First-principles data

Compound	Space group	Theory	Result
ordered Cs0.5Rb0.5NO3	C2/c, monoclinic	r2SCAN shifted to the HSE06 gap	n(589 nm) at 30° from c 1.37; b-axis refractive index at 589 nm 1.58; n(589 nm) at 51° from the a axis 1.60
Cs2TeCl4F2	I4/mmm, tetragonal	r2SCAN+rVV10 shifted to the HSE06 gap	refractive index for 589 nm light polarised normal to the c axis 2.05; refractive index for 589 nm light polarised parallel to the c-axis 1.72
CsKCdF4	I4mm, tetragonal	r2SCAN shifted to the HSE06 gap	refractive index for 589 nm light polarised normal to the c axis 1.49; refractive index for 589 nm light polarised parallel to the c-axis 1.50
K2U2MoO10	P21/c, monoclinic	r2SCAN shifted to the HSE06 gap	n(589 nm) at 6° from the a axis 1.91; b-axis refractive index at 589 nm 1.92; refractive index at 589 nm for light polarized nearly perpendicular to the ab plane 1.93
Ba2InAlO5	Imma, orthorhombic	r2SCAN shifted to the HSE06 gap	refractive index for 589 nm light polarised parallel to the a-axis 1.93; b-axis refractive index at 589 nm 1.92; refractive index for 589 nm light polarised parallel to the c-axis 1.95
Y2PoS2	P-3m1, trigonal	r2SCAN shifted to the HSE06 gap + spin-orbit coupling	refractive index for 589 nm light polarised normal to the c axis 3.22; refractive index for 589 nm light polarised parallel to the c-axis 3.08
Ba4Bi2O	I4mm, tetragonal	r2SCAN+rVV10 shifted to the HSE06 gap	refractive index for 589 nm light polarised normal to the c axis 3.50; refractive index for 589 nm light polarised parallel to the c-axis 3.98
TlPaTeO6	P-31c	r2SCAN shifted to the HSE06 gap	refractive index for 589 nm light polarised normal to the c axis 2.02; refractive index for 589 nm light polarised parallel to the c-axis 1.90
ScIn2VO6	R3, rhombohedral	r2SCAN+U shifted to the HSE06 gap	refractive index for 589 nm light polarised normal to the c axis 2.13; refractive index for 589 nm light polarised parallel to the c-axis 2.06
K3Y(BO3)2	P-3m1	r2SCAN shifted to the HSE06 gap	refractive index for 589 nm light polarised normal to the c axis 1.64; refractive index for 589 nm light polarised parallel to the c-axis 1.60
Cs5SiP3	Pnma	r2SCAN+rVV10 shifted to the HSE06 gap	refractive index for 589 nm light polarised parallel to the a-axis 3.01; b-axis refractive index at 589 nm 2.38; refractive index for 589 nm light polarised parallel to the c-axis 2.97
Cu5Mn2O2(PO4)4	C2	r2SCAN+U shifted to the HSE06 gap	n(589 nm) at 7° from the a axis 1.96; b-axis refractive index at 589 nm 2.00; refractive index at 589 nm for light polarized nearly perpendicular to the ab plane 2.16